DFT results

triclinic MgMnB2O5 (P-1, No. 2) by DFT-HSE06 => calculated smallest valence-to-conduction band separation at the same k-point 5.08 eV